First-principles data

At the r2SCAN on r2SCAN+rVV10 geometries level, the reaction Ga-O + HF → Ga-F + H-O of one molecule with one Ga-O bond in vitreous InGaZnO4 (one scissile bond (1.91 Å, chosen for a low TS), attacked Ga center bound to 5 O, leaving-group O to 2 Ga and 1 In at 104° and 105° to the scissile bond) (remark: the same calculation in r2SCAN+rVV10 missed its lab check on reaction energies; a learned potential made the glass; other bonds change too; the search is unsure in glasses with a metal; the molecule falls apart with no barrier) shows an energy change on reaction, starting from the free gas and the gas-free glass (negative when favoured) of -1.01 eV.
According to scalar-relativistic r2SCAN, a neutral La atom interacting with a neutral Hg atom in vacuum (lowest electronic state found, classical scattering, repulsive part of the potential, La projectile on a stationary Hg target, lab-frame energy) (remark: not checked against measurements) has a nuclear stopping cross-section Sn(E) at E = 169 eV of 489 eV Å², a nuclear stopping cross-section Sn(E) at E = 508 eV of 961 eV Å², a nuclear stopping cross-section Sn(E) at E = 1692 eV of 1890 eV Å² and a nuclear stopping cross-section Sn(E) at E = 5077 eV of 3200 eV Å².
At the transition-state theory on optB88-vdW//r2SCAN+rVV10 level, the reaction Hf(MeCp)2Me(OMe) → Hf(MeCp)2(OMe)* + Me* (Hf(MeCp)2Me(OMe) = methoxo(methyl)bis(methylcyclopentadienyl)hafnium) on bare (100) face of TiN (in-plane cell area 1.16 nm², pressure of the gas 10 Pa) (remark: r2SCAN+rVV10 missed its lab check on sticking probabilities; a higher saddle may lie on the way; crowded by its periodic images; the product can fall back, so it assumes a further step that takes 1 s) shows a log10(r_net / s⁻¹) per site at 150 °C, competing reactions neglected of 0.7, a log10(r_net / s⁻¹) per site at 250 °C, competing reactions neglected of -2.7, a log10(r_net / s⁻¹) per site at 350 °C, competing reactions neglected of -5.0 and a log10(r_net / s⁻¹) per site at 450 °C, competing reactions neglected of -6.6.
According to PBE0-D3(BJ)/SMD//B3LYP-D4 with no outer waters and a literature proton hydration energy, the proton dissociation step [CrCl(H2O)5]^2+ <=> [CrCl(OH)(H2O)4]^+ + H^+ in water (remark: the same calculation in ωB97M-V/SMD missed its lab check; the method's mean absolute error on like measurements is 4.1 log units) has an acid ionization constant (pK_a) at 25 °C of -0.5.
At the transition-state theory on rev-vdW-DF2//r2SCAN+rVV10 (no better than guessing on published processes) level, the initial uptake of HfCl4 after the inhibitor 1-hexyne (100 Pa; a full layer wherever it stays) on pristine Cu(111) compared to a-SiO2 with a surface OH density of 4.1 per nm² (precursor pressure at the surface 10 Pa) (remark: this method missed its lab check on sticking probabilities; first steps on ideal surfaces, not a film's selectivity; one patch of a glass that a learned potential made; the limits are for a further step that takes 1 s or no time; the slab has a lower form; this approach missed its lab check on selectivity; uptake on Cu(111) may be too low) shows a lower limit of log10 of the uptake-rate ratio Cu(111)/SiO2 at 150 °C of -8.7 and an upper estimate of log10 of the uptake rate on Cu(111) relative to SiO2 at 150 °C of 0.1.
According to rev-vdW-DF2//r2SCAN+rVV10, an inhibitor layer of 3-hexyne (bound by hexyne + H* → C6H11*) on amorphous Ta2O5 with 4.7 OH per nm² (1.27 nm² cell) (remark: r2SCAN+rVV10 missed its lab check on layers' densities and losses; one patch of a glass that a learned potential made; the slab has a lower form; this layer may not form) has a reaction energy per additional molecule on increasing the coverage from 0 to 0.8 nm⁻² of -1.87 eV, a reaction energy per additional molecule on increasing the coverage from 0.8 to 1.6 nm⁻² of -1.83 eV, a reaction energy per additional molecule on increasing the coverage from 1.6 to 2.4 nm⁻² of -1.69 eV, a reaction energy per additional molecule on increasing the coverage from 2.4 to 3.1 nm⁻² of -1.74 eV and a reaction energy per additional molecule on increasing the coverage from 3.1 to 3.9 nm⁻² of -1.13 eV.
At the PBE0-D3(BJ)//ωB97X-D3(BJ) level, the gas-phase dissociative ionization e⁻ + dmp → (CH3)2NCH2CHCH2⁺ + H + 2 e⁻ (parent molecule: 3-dimethylaminopropyl radical) (remark: not checked against measurements) shows a 0 K thermochemical threshold energy of 8.99 eV.
At the r2SCAN+rVV10 level, one CH4 molecule in borophosphosilicate glass with three B and two P to 14 Si (modelled as Si28B6P4O75) (at one cell's bottleneck, in a ring of 4 Si, 1 B, 2 P and 7 O atoms, centred 1.94 Å from the nearest atom of the undisturbed glass, closest contact H to O 2.14 Å, at the transition state) (remark: the glass is a bond-switching model) shows a highest harmonic normal-mode frequency of the gas species with the glass network fixed of 3390 cm⁻¹, a harmonic vibrational frequency of the guest's 2nd highest mode with the glass atoms frozen of 3320 cm⁻¹, a 3rd highest harmonic frequency of the guest (host atoms fixed) of 3230 cm⁻¹, a harmonic wavenumber ν̃ of the 4th highest guest mode in a rigid glass matrix of 3090 cm⁻¹, a harmonic wavenumber ν̃ of the 5th highest guest mode in a rigid glass matrix of 1610 cm⁻¹ and a harmonic wavenumber ν̃ of the 6th highest guest mode in a rigid glass matrix of 1560 cm⁻¹.
According to HSE06 (relaxed in HSE06), amorphous Ga2O3 with one O atom replaced by N (site: O, original coordination: 3 Ga (1.79, 1.86, 1.98 Å), Fermi level: CBM, reference states: ½N2 and ½O2) (remark: a learned potential made the glass; not checked against measurements, and a related check on crystals missed; one site in one model) has a formation energy in charge state +1 of 6.99 eV, a formation energy in charge state 0 of 4.71 eV and a formation energy in charge state -1 of 3.33 eV.
At the PBEsol ΔSCF on r2SCAN geometries level, a N vacancy next to H in an interstitial position in sinoite (disilicon dinitride oxide) (charge -2, atom: Si with 1 H at 1.56 Å, 1 O at 1.78 Å, 2 N at 1.93 to 2.01 Å and 2 Si at 2.35 to 2.38 Å, 1.1 Å from the defect) (remark: such values missed their lab check; the frozen core may make Si's shifts 10 to 20% too large) shows a Si 2p core-electron binding energy shift (ΔCEBE) relative to the pristine lattice of -2.94 eV.
According to PBE0-D3(BJ)//ωB97X-D3(BJ), the gas-phase dissociative ionization e⁻ + MoO2Cl(NEt2) → MoOCl(NEt2) + O⁺ + 2 e⁻ (remark: not checked against measurements; a ground state's spin is unsure) has a 0 K thermochemical threshold energy of 20.17 eV.
According to HSE06, an O vacancy near the interface of amorphous Al2O3 on amorphous InGaZn4O7 (6.4 Å into the amorphous InGaZn4O7 from interface 1, at a site bonded to 1 Ga + 1 In + 2 Zn) (remark: one site in one model; shallow levels aren't counted; a lower structure may be missing) has a stable charge state at the VBM of amorphous InGaZn4O7 of 2 e and a q at EF = E_CBM of amorphous InGaZn4O7 of 0.00 e.